Computed values

cobalt incorporated on the nickel sublattice at the Σ5 (210) symmetric tilt grain boundary about [001] in CsCl-type NiAl, 1.36 at/nm² of solute
functional: DFT-LDA
remark: the solute's site lies off the boundary plane; the functionals differ on the solute's moment
magnetic moment of the Co solute: 0.00 μB

Co-doped (21-31) twin boundary in hcp Ru, replacing Ru, 3.21 solute atoms per nm²
functional: DFT-LDA
remark: the functionals differ on the solute's moment
magnetic moment of the Co solute: 0.00 μB

symmetric Σ7 (321)[-111] tilt grain boundary in RuAl (CsCl structure) decorated with Co on Ru sites, 3.0 at/nm² of solute
functional: r²SCAN
remark: the functionals differ on the solute's moment
magnetic moment of the Co solute: 1.25 μB

Co at the Σ7 (111) twist grain boundary of fcc Cu, replacing Cu, 0.86 solute atoms per nm²
functional: DFT-LDA
remark: the solute's site lies off the boundary plane; the solute changed the boundary's structure
magnetic moment of the Co solute: 1.05 μB